Calculated properties

compound  space group  theory  result
Al1 Ba2 Pd1 Zn6  R-3m, no. 166  DFT-r2SCAN  N_5d(EF) of Ba in states/(eV·Ba atom) 0.86; N_4d(EF) of Pd in states/(eV·Pd atom) 0.18; N_3d(EF) of Zn in states/(eV·Zn atom) 0.008; N_3p(EF) of Al in states/(eV·Al atom) 0.52
Pd12Sn3Ge  P4/mmm  DFT-r2SCAN  N_4d(EF) of Pd in states/(eV·Pd atom) 0.25; N_5s(EF) of Sn in states/(eV·Sn atom) 0.047; N_5p(EF) of Sn in states/(eV·Sn atom) 0.051; N_4s(EF) of Ge in states/(eV·Ge atom) 0.008; N_4p(EF) of Ge in states/(eV·Ge atom) 0.046
In1 Pd2 Y3  P4/mmm, no. 123  DFT-r2SCAN  N_4d(EF) of Y in states/(eV·Y atom) 0.67; N_4d(EF) of Pd in states/(eV·Pd atom) 0.18; N_5s(EF) of In in states/(eV·In atom) 0.023; N_5p(EF) of In in states/(eV·In atom) 0.34
SrNi3Rh4O12  Im-3  r2SCAN+U  N_4d(EF) of Sr in states/(eV·Sr atom) 0.023; N_3d(EF) of Ni in states/(eV·Ni atom) 0.22; N_4d(EF) of Rh in states/(eV·Rh atom) 0.73; N_2p(EF) of O in states/(eV·O atom) 0.28
MgNiSn  F-43m  DFT-r2SCAN  N_3d(EF) of Ni in states/(eV·Ni atom) 0.54; N_5s(EF) of Sn in states/(eV·Sn atom) 0.051; N_5p(EF) of Sn in states/(eV·Sn atom) 0.67
CuAu3Ga2  Pmmn  DFT-r2SCAN  N_3d(EF) of Cu in states/(eV·Cu atom) 0.16; N_5d(EF) of Au in states/(eV·Au atom) 0.080; N_4s(EF) of Ga in states/(eV·Ga atom) 0.12; N_4p(EF) of Ga in states/(eV·Ga atom) 0.36
Rh1 Sn1 Y1  Pnma, no. 62  DFT-r2SCAN  N_4d(EF) of Y in states/(eV·Y atom) 0.50; N_4d(EF) of Rh in states/(eV·Rh atom) 0.41; N_5s(EF) of Sn in states/(eV·Sn atom) 0.033; N_5p(EF) of Sn in states/(eV·Sn atom) 0.46
Ba3Au3Al  C2/m  DFT-r2SCAN  N_5d(EF) of Ba in states/(eV·Ba atom) 0.80; N_5d(EF) of Au in states/(eV·Au atom) 0.056; N_3p(EF) of Al in states/(eV·Al atom) 0.67